gas-phase reaction NiCl2(NHMe2) → NiCl2 + HNMe2 / CCSD(T)//PBE0-D3(BJ) (remark: the program warned about an electronic state) / bond dissociation enthalpy at 298 K: 149.8 kJ/mol